Simulation summary

- MnFe2Pt (I4/mmm), (100) facet, t_film = 3.6 Å: DFT (r2SCAN) (remark: not the ground state) net magnetization 2.75 μB/atom
- ordered Hg0.5Zn0.5S0.75Se0.25 (Pm): LDA (VWN) theoretical E_gap (HOMO-LUMO) 0.074 eV
- Na2GaBO4 (I-4): BLYP heat of formation -2.08 eV atom⁻¹
- GaAl7As4Sb4 (R3m), neutral Ga-on-Al antisite (site 3 of 7), 48-atom cell, from the pure elements: DFT-PBEsol formation energy 0.06 eV
- BaLaAl2Ge2 (P-3m1), Hg_Al, substitution level 1/8: DFT-PBEsol (remark: doubtful) ΔE_sub 0.00 eV
- SbH4Br (P4/nmm): vdW-DF3-opt2 incompressibility 21 GPa
- indium(II) telluride (InTe) (Fm-3m), v_In^{0}, 32-site supercell, μ_In at the In-rich limit: MACE-MPA-0 (machine-learned potential) formation energy 0.41 eV
- NbSnS2Se2 (P-3m1), In_Sn, substitution level 1/4: PBEsol+DMFT largest lasting magnetic moment of any d shell in the paramagnetic regime 0.189 μ_B, largest instantaneous d-shell magnetic moment 1.705 μ_B
- kagome iron monogermanide, (10-11) facet, t_film = 4.8 Å: hybrid DFT (HSE06) average DOS within approximately ±0.2 eV of the Fermi level 0.258 states/eV per atom, spin polarization near the Fermi level -19.48 %, highest spin magnetic moment among all atomic sites 2.742 μ_B
- Ba4LaO5 (I4): DFT-PBEsol cell volume per atom 19.7 Å^3/atom
- Y3AgAl3Ge2 (P-62m): DFT-PBEsol elastic stiffness constant C33 164.0 GPa, elastic stiffness constant C44 75.20 GPa, Poisson's ratio ν_H in the Hill approximation 0.256, polycrystalline longitudinal sound velocity 5.302 km s⁻¹, v_t (polycrystal) 3.035 km s⁻¹, elastic Debye temperature θ_D 370.7 K
- LaBiO2Te (I4mm), (100) facet, t_film = 4.0 Å: DFT-PBEsol theoretical minimum direct band gap 1.584 eV